First-principles data

Experimentally, NaN3 (R-3m) has a formation enthalpy of 21.7 kJ/mol (298.15 K).
Q: What does GGA-PBE give for sodium azide [R-3m, #166]?
A: The heat of formation is -0.1 eV atom⁻¹.

Q: What does HSEsol give for Li4TiS4 [P-43m]?
A: The heat of formation is -1.4 eV atom⁻¹.

Q: What does r²SCAN give for Ti3Fe3C [Fd-3m, #227]?
A: The heat of formation is -0.4 eV atom⁻¹.

Task: estimate the r²SCAN result for LiBaFeTe3 [Cmcm, #63].
Answer: heat of formation -1.0 eV atom⁻¹

Q: What does r²SCAN give for copper manganite [C2/c, #15]?
A: The heat of formation is -1.7 eV atom⁻¹.

Q: What does r²SCAN give for K2LiVO4 [C2221]?
A: The heat of formation is -2.4 eV atom⁻¹.

Q: What does r²SCAN give for LuIrSn [P-62m, #189]?
A: The heat of formation is -0.9 eV atom⁻¹.

Q: What does r²SCAN+rVV10 give for Lu3BiO4Cl4 [P4mm, #99]?
A: The heat of formation is -2.9 eV atom⁻¹.